DFT results

Task: estimate the rev-vdW-DF2 result for the reaction Co(cyclo[C(CHCH3)CHCHCHCH])(EtCp)* → Co(EtCp)* + cyclo[C(CHCH3)CHCHCHCH]* on Co(0001).
Answer: dTS(Co-C), breaking bond 2.42 Å, magnitude of the TS imaginary frequency with the slab atoms held fixed 76 cm-1, net Bader charge of the adsorbate at the transition state -1.05 e and ZPVE correction to the forward barrier height -0.02 eV